{"formula": "Hg4S3Te", "sg": "I-42m", "case": "-1.2% biaxial strain in the (001) plane", "xc": "PET-MAD-S 1.6 (machine-learned potential)", "elastic strain energy [meV atom⁻¹]": 0.922, "average of the two in-plane principal stresses (tension taken as positive) [GPa]": -0.421}
{"formula": "ilmenite-type MnSnO3", "sg": "R-3, rhombohedral", "case": "-3% biaxial strain parallel to (0001)", "xc": "MACE-MPA-0 (machine-learned potential)", "elastic strain energy [meV atom⁻¹]": 22.36, "average of the two in-plane principal stresses (tension taken as positive) [GPa]": -9.559}
{"formula": "TiIrSi2", "sg": "P21/m", "case": "+2% biaxial strain in the (001) plane", "xc": "PET-MAD-S 1.6 (machine-learned potential)", "elastic strain energy [meV atom⁻¹]": 7.255, "average of the two in-plane principal stresses (tension taken as positive) [GPa]": 4.087}
{"formula": "TaPO5", "sg": "C2/c", "case": "-3.6% biaxial strain in the (100) plane, other dimensions held", "xc": "PBEsol", "elastic strain energy [meV atom⁻¹]": 24.20, "average of the two in-plane principal stresses (tension taken as positive) [GPa]": -8.228}
{"formula": "Sc3InN4", "sg": "R-3m", "case": "+1.6% biaxial strain in the (0001) plane, other dimensions held", "xc": "PBE", "remark": "doubtful", "elastic strain energy [meV atom⁻¹]": 8.520}
{"formula": "HfZrCl8", "sg": "P2", "case": "+1.5% biaxial strain in the (001) plane, other dimensions held", "xc": "optB88-vdW", "elastic strain energy [meV atom⁻¹]": 1.663, "average of the two in-plane principal stresses (tension taken as positive) [GPa]": 0.635}
{"formula": "MgZn4O5", "sg": "Cm, monoclinic", "case": "+1% biaxial strain parallel to (100)", "xc": "rigid-ion Morse (force field)", "elastic strain energy [meV atom⁻¹]": 1.259, "average of the two in-plane principal stresses (tension taken as positive) [GPa]": 1.717}
{"formula": "NbMo2CN2", "sg": "P-6m2", "case": "-1% biaxial strain in the (11-20) plane", "xc": "PET-OMat-S (machine-learned potential)", "elastic strain energy [meV atom⁻¹]": 4.843, "average of the two in-plane principal stresses (tension taken as positive) [GPa]": -7.522}
{"formula": "LaLuO3", "sg": "C2/m, monoclinic", "case": "uniaxial strain ∥ [010]: +1.5%, transverse dimensions constant", "xc": "MACE-MPA-0 (machine-learned potential)", "elastic strain energy [meV atom⁻¹]": 1.927, "uniaxial tensile stress (negative in compression) [GPa]": 2.759}
{"formula": "Ag2SiTeO6", "sg": "R3, rhombohedral", "case": "+3.6% biaxial strain parallel to (0001)", "xc": "MACE-MPA-0 (machine-learned potential)", "elastic strain energy [meV atom⁻¹]": 26.75, "average of the two in-plane principal stresses (tension taken as positive) [GPa]": 9.050}
{"formula": "ScNbO4", "sg": "Cmmm, orthorhombic", "case": "-1.2% biaxial strain parallel to (010)", "xc": "MACE-MPA-0 (machine-learned potential)", "elastic strain energy [meV atom⁻¹]": 5.842, "average of the two in-plane principal stresses (tension taken as positive) [GPa]": -6.501}
{"formula": "Ga3PAs2", "sg": "P63mc, hexagonal", "case": "+0.8% biaxial strain parallel to (10-10)", "xc": "GFN1-xTB (tight binding)", "elastic strain energy [meV atom⁻¹]": 1.127, "average of the two in-plane principal stresses (tension taken as positive) [GPa]": 0.959}